formula & case & theory & remark & removal energy (at the easiest site found, with any ligands taken from the surface) [eV] \\
\hline
Ge(100)-p(2×2) + 9.4 Cl/nm², adsorbed on the bare buckled-dimer surface & removal of one surface atom as GeCl4(g), simulation cell with a 1.28 nm² cross-section parallel to the surface & HSE06//r2SCAN+rVV10 & not checked against measurements; a rebuilt layer, which a real surface needn't reach; an upper bound & 0.54 \\
clean InP(110) surface after uptake of 2.7 I atoms/nm² & removal of one surface atom as PI3(g), simulation cell with a 1.47 nm² cross-section parallel to the surface & HSE06//r2SCAN+rVV10 & not checked against measurements; a rebuilt layer, which a real surface needn't reach; an upper bound & 4.14 \\
CoSi$_{2}$(111) with an Si-Co-Si surface trilayer, originally bare, with an adsorbed I density of 0.9 atoms nm⁻² & removal of one surface atom as Co(g), simulation cell with a 1.10 nm² cross-section parallel to the surface & r2SCAN+rVV10 & not checked against measurements; an upper bound & 6.07 \\
initially bare TaN(100) in its cubic phase, after F-for-N substitution of 7.8 N per nm² at 3 F per N & removal of one surface atom as Ta(g), simulation cell with a 0.77 nm² cross-section parallel to the surface & RPBE//r2SCAN+rVV10 & not checked against measurements; a rebuilt layer, which a real surface needn't reach; an upper bound; r2SCAN+rVV10's magnetism here may be an artefact; the slab may be too thin; the starting surface has a lower form & 9.34 \\
hydroxylated monoclinic ZrO2(001), with 7.5 bridging OH per nm², after adsorbing 5.6 HF per nm² & removal of one surface atom as ZrF4(g), 1.07 nm² cell & rev-vdW-DF2//r2SCAN+rVV10 & not checked against measurements; a lower structure may exist; a rebuilt layer, which a real surface needn't reach; an upper bound & 5.85 \\
initially bare anatase TiO2(001), after adsorbing 10.9 HCl per nm² & removal of one surface atom as H2O(g), 1.28 nm² cell & r2SCAN+rVV10 & not checked against measurements; a rebuilt layer, which a real surface needn't reach; an upper bound; may include the layer's own relaxation; the starting surface has a lower form & 0.89 \\
clean GaAs(110) surface after uptake of 22.2 F atoms/nm² & removal of one surface atom as GaF3(g), simulation cell with a 1.35 nm² cross-section parallel to the surface & HSE06//r2SCAN+rVV10 & not checked against measurements; a rebuilt layer, which a real surface needn't reach; an upper bound; its electronic state is in doubt & 2.42 \\
H-terminated Si(111) (one H per top Si atom) with 3.5 H per nm² additionally adsorbed & removal of one surface atom as SiH2(g), simulation cell with a 1.15 nm² cross-section parallel to the surface & RPBE//r2SCAN+rVV10 & not checked against measurements; a rebuilt layer, which a real surface needn't reach; an upper bound & 2.46 \\
diamond(100)-(2×1), with one H on each dimer atom, after replacing 4.0 H per nm² by Br & removal of one surface atom as CBr(g), simulation cell with a 1.01 nm² cross-section parallel to the surface & RPBE//r2SCAN+rVV10 & not checked against measurements; an upper bound & 8.12 \\
H-passivated 4H-SiC(000$\bar{1}$), one H per surface C, after H→Cl exchange of 12.2 atoms per nm² & removal of one surface atom as CCl4(g), simulation cell with a 0.98 nm² cross-section parallel to the surface & r2SCAN+rVV10 & not checked against measurements; a rebuilt layer, which a real surface needn't reach; an upper bound; on the hexagonally stacked one of this polytype's two terraces & 10.36 \\
initially bare α-MoO3(010), after adsorbing 5.4 HCl per nm² & removal of one surface atom as H2O(g), 1.29 nm² cell & HSE06//r2SCAN+rVV10 & not checked against measurements; a rebuilt layer, which a real surface needn't reach; an upper bound; the slab may be too thin & 3.61 \\
Au(111) + 10.3 F/nm² (adsorbed on the bare surface) & removal of one surface atom as AuF(g), simulation cell with a 0.87 nm² cross-section parallel to the surface & rev-vdW-DF2//r2SCAN+rVV10 & not checked against measurements; a rebuilt layer, which a real surface needn't reach; an upper bound & 2.71 \\
Rh(111) + 4.0 O/nm² (adsorbed on the bare surface) & removal of one surface atom as Rh(g), simulation cell with a 0.75 nm² cross-section parallel to the surface & r2SCAN+rVV10 & not checked against measurements; an upper bound; r2SCAN+rVV10's magnetism here may be an artefact & 7.46 \\
initially bare (110) surface of rutile GeO$_{2}$ after exchanging 5.6 oxygen atoms per square nanometer for 2 fluorine atoms apiece & removal of one surface atom as GeF4(g), simulation cell with a 1.07 nm² cross-section parallel to the surface & r2SCAN+rVV10 & not checked against measurements; an upper bound; sensitive to the slab's thickness & 4.51 \\
SrO-terminated tetragonal SrTiO$_{3}$(001), initially clean, with 7.4 HF nm⁻² adsorbed & removal of one surface atom as H2O(g), simulation cell with a 1.21 nm² cross-section parallel to the surface & rev-vdW-DF2//r2SCAN+rVV10 & not checked against measurements; a rebuilt layer, which a real surface needn't reach; an upper bound & 0.97 \\
Ru(10$\bar{1}$0) + 8.7 F/nm² (adsorbed on the bare surface) & removal of one surface atom as Ru(g), simulation cell with a 0.92 nm² cross-section parallel to the surface & RPBE//r2SCAN+rVV10 & not checked against measurements; an upper bound; its electronic state is in doubt; r2SCAN+rVV10's magnetism here may be an artefact & 6.29 \\
initially clean bixbyite Y$_{2}$O$_{3}$(111) after adsorption of 1.5 HBr/nm² & removal of one surface atom as H2O(g), simulation cell with a 1.94 nm² cross-section parallel to the surface & RPBE//r2SCAN+rVV10 & not checked against measurements; an upper bound & 2.69 \\
W(110) with 7.1 F atoms per nm² coadsorbed with a pre-existing (2×1) half monolayer of O in three-fold hollow sites & removal of one surface atom as W(g), simulation cell with a 1.13 nm² cross-section parallel to the surface & RPBE//r2SCAN+rVV10 & not checked against measurements; a rebuilt layer, which a real surface needn't reach; an upper bound & 6.83 \\
HF-modified AlN(0001) (4.0 HF adsorbed per nm², top Al initially 75% OH-capped and 25% H$_{2}$O-capped) & removal of one surface atom as AlF3(g), simulation cell with a 1.00 nm² cross-section parallel to the surface & HSE06//r2SCAN+rVV10 & not checked against measurements; a rebuilt layer, which a real surface needn't reach; an upper bound; the polar slab has an unscreened field; the starting surface has a lower form & 5.64 \\
otherwise bare amorphous InGaZnO$_{4}$ slab carrying 3.4 adsorbed HF per nm² & removal of one surface atom as H2O(g), simulation cell with a 1.16 nm² cross-section parallel to the surface & RPBE//r2SCAN+rVV10 & not checked against measurements; a rebuilt layer, which a real surface needn't reach; an upper bound; one patch of a glass that a learned potential made & 1.56 \\
HF-modified GaN(0001) (1.9 HF adsorbed per nm², top Ga initially 75% NH$_{2}$-capped and 25% NH$_{3}$-capped) & removal of one surface atom as NH3(g), simulation cell with a 1.05 nm² cross-section parallel to the surface & r2SCAN+rVV10 & not checked against measurements; an upper bound; the polar slab has an unscreened field & 0.34 \\
initially bare Nb(110), after adsorbing 6.5 F per nm² & removal of one surface atom as Nb(g), 0.92 nm² cell & r2SCAN+rVV10 & not checked against measurements; an upper bound & 8.05 \\
initially bare ZrN(100) with 4.8 × 10¹⁴ N cm⁻² replaced by O & removal of one surface atom as ZrO2(g), simulation cell with a 0.84 nm² cross-section parallel to the surface & r2SCAN+rVV10 & not checked against measurements; an upper bound; r2SCAN+rVV10's magnetism here may be an artefact & 10.25 \\
initially bare α-Al2O3(0001), after adsorbing 7.3 HF per nm² & removal of one surface atom as H2O(g), 1.37 nm² cell & RPBE//r2SCAN+rVV10 & not checked against measurements; a rebuilt layer, which a real surface needn't reach; an upper bound & 1.35 \\